First-principles data

Task: estimate the DD-RSH-CAM result for N_Te in α-GeTe.
Answer: shortest N–Ge bond length, q = -3 1.91 Å and displacement of N from the lattice site in charge state -3 1.21 Å